Calculated properties

When the (001) surface of MoIrAl in Imma (11.2 Å film) is calculated with r2SCAN meta-GGA, the WF is 5.05 eV.

When the (001) surface of HfCrAl4 in Pmma (6.6 Å film) is calculated with HSE06 hybrid DFT, the WF is 4.34 eV.

When the Fe1 Mn1 Ta2(110) surface in P4/mmm (6.4 Å film) is calculated with HSE06 hybrid DFT, the WF is 4.60 eV.

We ran r2SCAN+rVV10 on the (100) surface of Fe2PtNi in I4/mmm (7.3 Å film) and found that its WF is 4.75 eV.